## copper molybdate (CuMoO4) [C2/c, #15]
r2SCAN+rVV10 results
mean Cu-site bond distance (CN = 4): 1.926 Å